At the ωB97M-V/SMD//B3LYP-D4 level, the aqueous cleavage of the Si-N bond of Si(OH)3-N(SiH3)2 (a cluster model of silicon nitride) by H2PO4⁻ (3 further explicit waters, etchant at 1 mol/L, an alternative to the lowest path found, associative path) (remark: this method missed its lab check; ωB97M-V's Si-N barriers are far below those from measured etch rates) shows a ΔG‡(25 °C, largest rise from reactants or any earlier minimum) of 71.5 kJ mol⁻¹.
According to CCSD(T)//ωB97X-D3(BJ), the gas-phase dissociative electron attachment e⁻ + BH3(PMe3) → BH2(PMe3) + H⁻ (remark: not checked against measurements) has a thermodynamic threshold (T = 0 K) of 3.20 eV.
At the harmonic transition-state theory on RPBE//rev-vdW-DF2 level, the reaction SiCl3* → SiCl2* + Cl* on Si-terminated hexagonal MoSi2(10-11) (remark: the saddle is mainly another motion than the bond's breaking) shows a log10 kf(200 °C) in s⁻¹ of 8.4, a log10 kf(300 °C) in s⁻¹ of 9.1, a log10 kf(400 °C) in s⁻¹ of 9.6 and a lg(k_rev/s⁻¹) at 300 °C, site-normalised, unit coverages of 4.6.
At the a collision-limit estimate on ωB97M(2)//PBE0-D3(BJ) level, the gas-phase reaction BCl3(NH3) → BCl3 + NH3 (remark: not checked against measurements) shows a log10 of an upper bound on the high-pressure rate constant in s⁻¹ at 200 °C of 6.8, a log10 of an upper bound on the high-pressure rate constant in s⁻¹ at 300 °C of 8.6 and a log10 of an upper bound on the high-pressure rate constant in s⁻¹ at 400 °C of 10.0.
According to HSE06 hybrid DFT, the F_O–N_O pair in β-gallia [C2/m, No. 12] (charge +1, spin 1/2, on the O site with 3 Ga at a mean 1.91 Å and the O site with 3 Ga at a mean 1.87 Å, about C1 symmetry, nucleus: O with 3 Ga at 1.80 to 1.97 Å, 2.88 Å from the atom with the most spin) has a PAW-sphere p spin population of the atom of 0.023 electrons.
According to HSE06 on r²SCAN geometries, an In atom (neighbours O at 2.05, 2.13, 2.16, 2.26 and 2.37 Å; nearest metal Ga at 2.79 Å; 2.13 Å from the defect) at an O vacancy (charge +1; the missing O was bonded to 1 In, 1 Ga and 1 Zn; nearest metals Ga at 1.9 Å, In at 2.1 Å, Zn at 2.1 Å, Zn at 3.4 Å and Ga at 3.5 Å) in amorphous 1:2:1 indium-gallium-zinc oxide (remark: a learned potential made the glass; this form is never the stable one in HSE06) has a s-projected atomic spin population (PAW sphere) of 0.047 electrons, an atomic p spin population (PAW sphere) of 0.039 electrons and a spin-up minus spin-down d occupation in the atom's PAW sphere of 0.008 electrons.
At the HISS + transition-state theory with a kT/h prefactor level, a Si dangling bond (backed by three O) near the interface of SiO2 on Si0.75Ge0.25(001) strained to Si (3.6 Å into the amorphous SiO2 from interface 2, total charge 0, reaction: Si-Cl + H2O → Si-OH + HCl) (remark: one path at one site in one model; the reactants have a lower arrangement; not checked against measurements) shows a decadic logarithm of the forward rate constant in 1/s, corrected for zero-point energy, at 125 °C of -2.3 and a decadic logarithm of the forward rate constant in 1/s, corrected for zero-point energy, at 400 °C of 4.1.
According to r²SCAN+rVV10, hydroxylated monoclinic ZrO₂(1̄11) with 4.5×10¹⁴ bridging OH/cm², after adsorbing 4.5×10¹⁴ HCl/cm² (1.33 nm² slab cell) (remark: a rebuilt layer, which a real surface needn't reach) has a valence band maximum of the slab relative to vacuum of -7.70 eV and an E_CBM − E_vac of the slab of -3.80 eV.
According to DLPNO-CCSD(T)/CBS//B3LYP-D4 plus ωB97M-V/SMD solvation, the aqueous reaction H3PO4 + Al(OH)2(OAlF(OH)(H2O))(H2O) → P(O)(OH)2(OAlF(OH)(H2O)) + Al(OH)3(H2O) (undissociated molecules at 1 mol/L in pure water, no explicit solvent) (remark: checked against only a few measurements) has a ΔG of reaction (25 °C) of -2.4 kJ mol⁻¹.
According to r²SCAN+rVV10, the band of the Si-O stretch of OH bonded to Si (mixed with the motion of the slab's own bonds; bend of OH bonded to Si; one mode per cell) at the reacting site before the step O-HfCl3* + N2H4 → O-HfCl2(NHNH2)* + HCl (earlier: HfCl4 binds at O-H and loses Cl as HCl) on α-cristobalite SiO₂(101) surface with 4.9 single silanol groups per nm² (1.6 nm² per periodic cell) (remark: not checked against measurements) has an infrared intensity per cell for polarization perpendicular to the surface of 11 km/mol.
According to r²SCAN+rVV10, one triplet O2 molecule in amorphous SiOCN containing 11 atomic percent hydrogen (modeled as Si₄₀O₄₀N₁₈C₁₀H₁₄) (most favorable site in one cell, center to nearest glass atom 2.92 Å before insertion, shortest contact after insertion 2.56 Å for O–H, no thermal motion) (remark: the glass is a bond-switching model; the search can miss sites where the gas takes an electron or reacts) has a sum of the net Bader charges of the molecule's atoms of -0.02 e, an integrated spin density on the molecule divided by the free-molecule value of 0.99, a molecular bond length d of 1.225 angstrom, a maximum atomic displacement of the glass of 0.02 angstrom and a ΔE_strain of the amorphous host of 0.00 eV.
At the DD-PBE0 level, self-trapped holes (a peroxide at charge +2) in amorphous InGaZnO4 (cooled at 3 K/ps) (on atoms within a few Å of an O site at the top of the valence band, originally bonded to Ga at 1.86 Å, Zn at 2.01 Å, Ga at 2.08 Å, Zn at 2.16 Å, Fermi level at the conduction band minimum, against the perfect film) (remark: a learned potential made the glass; not checked against measurements, and a related check on crystals missed; one site in one model; includes a lasting rearrangement of the glass) shows a formation energy of the defect in the +2 charge state of 4.34 eV.
At the TASK on r²SCAN geometries level, Sc-doped InAs (F-43m, 6.25% of In sites substituted, 1.1×10²¹ cm⁻³) (neutral dopant repeated periodically, cell clamped at the dopant-free r2SCAN+rVV10 lattice, SO coupling ignored) (remark: not checked against measurements) shows a shift of the valence band maximum on doping, referenced to the host atomic cores of -0.146 eV, an unfolded spectral weight of the valence band maximum of 90 %, a Sc character of the VBM of 5.2 %, a doping-induced conduction band edge shift (aligned at the host cores) of 0.236 eV, an unfolded weight at the conduction band edge Ec of 91 % and a Sc character of the CBM of 1.0 %.
According to HSE06 hybrid DFT, H interstitial near SiO₂ on both polar faces of GaN (SiO₂ on N-face GaN(0001̄), interface 2, 2.2 Å deep in the GaN, 1 N neighbours for q = +1, 3 Ga for q = -1) (remark: one site in one model; this method missed its lab check) has an isotropic H-1 hyperfine coupling constant of the atom with the largest spin density, charge state 0 of 1109.7 MHz.
At the r²SCAN on HSE06 geometries level, Te on Si's site in diamond cubic Si [Fd-3m] (charge +1, spin 1/2, about Td symmetry) (remark: probably depends on the cell's size; sensitive to the k-mesh) shows a combined contribution of all silicon atoms to the net spin magnetisation of 0.99 electrons and a combined contribution of all tellurium atoms to the net spin magnetisation of 0.01 electrons.
At the B2GP-PLYP-D3(BJ)//ωB97X-D3(BJ) level, the gas-phase dissociative electron attachment e⁻ + WO2(OH)(OtBu) → WO(OH)(OtBu) + O⁻ (remark: not checked against measurements) shows a thermodynamic threshold (T = 0 K) of 5.75 eV.
According to ωB97M-V/SMD//B3LYP-D4 with 12 explicit outer waters and a learned potential's vibrations, the aqueous conversion of [Mn(C3H2O4)(H2O)4] (octahedral, sextet, ligand bound by 2 carboxyl O) to [Mn(C3H2O4)(H2O)5] (octahedral, sextet, ligand bound by 1 carboxyl O) (balanced by liquid water; ligand, in any protonation state: malonate) (remark: not checked against measurements; unsure by about 10 kJ/mol) has a change in standard Gibbs free energy at 25 °C of 9.0 kJ mol⁻¹.
According to r2SCAN meta-GGA, a free-standing 0.67 nm thick (111) film of Ir [Fm-3m] (3 atomic layers, 300 K, current along [10-1]) (remark: not checked against measurements) has a width-normalized ballistic conductance at ΔEF = -0.2 eV of 18.5 G₀/nm, a width-normalized ballistic conductance at ΔEF = -0.1 eV of 18.2 G₀/nm, a width-normalized ballistic conductance at ΔEF = +0.1 eV of 18.0 G₀/nm and a width-normalized ballistic conductance at ΔEF = +0.2 eV of 17.3 G₀/nm.
According to r²SCAN+rVV10, HfO₂ in the polar orthorhombic Pca2_1 structure with Gd replacing 12.5% and Ce replacing 6.25% of the cations, charge-balanced by vacancies on 3.12% of the O sites (fully relaxed (zero stress), one Hf₂₆Gd₄Ce₂O₆₂ SQS realization, single ferroelectric domain, Voigt axes 1 ∥ long lattice vector and 3 ∥ P counted from fluorite) (remark: the polar phase is strongly distorted) has a clamped-ion piezoelectric coefficient e33 of 0.37 C m⁻², a piezoelectric tensor component e33, internal-displacement contribution of -0.88 C m⁻² and a frozen-ion elastic constant C33 of 439 GPa.
According to ωB97M-V//ωB97X-D3(BJ), the gas-phase ion-pair formation e⁻ + CoCl2(C2H4) → CoCl(C2H4)⁺ + Cl⁻ + e⁻ (remark: not checked against measurements) has a thermodynamic threshold (T = 0 K) of 7.64 eV.
At the r²SCAN molecular dynamics level, the recoil ejection of Mg from the surface of clean MgO(100) (one trajectory with 12.64 eV imparted along the outward normal to Mg lying 0.04 Å below the uppermost atom and held to the surface by 5 Mg-O bonds, 1.41 nm² surface cell at 0 K) shows a potential energy change at 62.32 fs of 11.08 eV and a potential energy change at 86.32 fs of 11.67 eV.
According to r²SCAN-D4/SMD//B3LYP-D4 with no outer waters, the aqueous conversion of C10H15N2O8⁻ (singlet, protonated at amine N ×2 and carboxyl O) to C10H15N2O8⁻ (singlet, closed by a hydrogen bond from an acidic OH to another of its oxygens, protonated at amine N ×2 and carboxyl O) (ligand, in any protonation state: ethylenediaminetetraacetate) (remark: not checked against measurements) has a change in standard Gibbs free energy at 25 °C of -2.6 kJ mol⁻¹.
According to ωB97M-V//ωB97X-D3(BJ), the gas-phase dissociation MoCp(allyl)(CO)2⁺ → Mo(allyl)(CO)2 + Cp⁺ (remark: not checked against measurements; a ground state's spin is unsure) has an E_diss at 0 K of 6.52 eV.
At the r²SCAN-D4//ωB97X-D3(BJ) level, the gas-phase dissociation SiF2(NEtMe) → SiF2 + NEtMe (remark: not checked against measurements) shows a bond dissociation energy (BDE) at 0 K of 2.14 eV.
According to B3LYP-D4/C-PCM, the first transition state in the aqueous cleavage of the Zr-N bond of Zr(OH)3-NH2 (a cluster model of the oxidised surface of a nitride of Zr) by HF (3 further explicit waters, etchant at 1 mol/L, a path on which the metal first binds the new group; at this point: Zr-F forms) has an interatomic distance r(Zr-N) for the bond to the departing group of 2.356 angstrom, a magnitude of the imaginary frequency ν‡ of 122 1/cm, a r(Zr–F, forming) of 2.922 angstrom and an angle of the bond being formed to the leaving-group bond of 146 degrees.
At the B3LYP-D4/C-PCM level, OH⁻-mediated Si–N bond breaking in the SiF₃-NH₂ cluster model of silicon nitride in water (plus 3 explicit H2O, etchant conc. 1 M, proceeding associatively) (remark: this method missed its lab check; ωB97M-V's Si-N barriers are far below those from measured etch rates) shows a free energy rise between the two structures that determine the ωB97M-V barrier (25 °C) of 37.7 kJ mol⁻¹.
At the ωB97X-D3(BJ) level, the oxidative addition reaction Ni(CO)₃ + H₂ → NiH₂(CO)₃ in the gas phase shows an entropy of the singlet transition state for step 2 of 2 relative to the separated reactants at 298 K and 1 bar of -116.6 J/(mol K) and a ZPE correction to the TS enthalpy relative to the isolated reactants (singlet surface, step 2 of 2) of 9.7 kJ mol⁻¹.
At the HSE06 on r²SCAN geometries level, an O atom (bonded to 3 In at 2.01 to 2.14 Å) in non-crystalline In-Zn oxide of metal composition In:Zn = 2:1 (quenched structure 2, no defects) (remark: such values missed their lab check; a learned potential made the glass) shows a ¹⁷O C_Q of 5.64 MHz.
According to r2SCAN meta-GGA, Znᵢ in 2H-aluminium nitride has a nearest-neighbour Zn–N distance, charge state 0 of 1.91 angstrom.
According to scalar-relativistic r²SCAN, an isolated pair of neutral Sc and Br atoms (lowest electronic state found, spin-unrestricted) has a net number of unpaired electrons at 0.25 Å of 0.00, a net number of unpaired electrons at 0.3 Å of 0.00, a net number of unpaired electrons at 0.35 Å of 0.00, a net number of unpaired electrons at 0.4 Å of 0.00, a net number of unpaired electrons at 0.45 Å of 0.00 and a net number of unpaired electrons at 0.5 Å of 0.00.
At the r2SCAN meta-GGA level, an O atom (neighbours Zn at 1.95 Å (which has 4 O), Zn at 2.01 Å (4 O), Zn at 2.08 Å (4 O), Ga at 2.10 Å (4 O); 2.51 Å from the defect) at an O vacancy (charge +1; the missing O was bonded to 2 In, 1 Ga and 1 Zn; nearest metals Ga at 1.8 Å, In at 2.3 Å, In at 2.4 Å, Zn at 2.5 Å and Ga at 3.2 Å) in amorphous 2:1:3 indium-gallium-zinc oxide (remark: a learned potential made the glass; it may ionize in a larger cell; this form is never the stable one in HSE06) shows a s-projected atomic spin population (PAW sphere) of 0.006 electrons and an atomic p spin population (PAW sphere) of 0.030 electrons.
At the CCSD(T)//ωB97X-D3(BJ) level, the electron-impact fragmentation of HNCO gas into the anion NCO⁻ and the atomic cation H⁺ (parent molecule: isocyanic acid) (remark: not checked against measurements) shows a thermodynamic threshold (T = 0 K) of 14.74 eV.